DFT results

Q: What does DFT-HSE06 give for Ta3OsRu2Fe3Zn3 (Imm2) (remark: doubtful)?
A: The energy of mixing from TaRuFeZn and TaOsFeZn in the F-43m structure is -11.71 meV/atom.